Be2Zn2TeS3 (Cm) was studied in PBEsol, where its polycrystalline longitudinal sound velocity equals 5.478 km/s, its v_t (polycrystal) equals 3.026 km/s and its Debye temperature from elastic constants equals 378.4 K.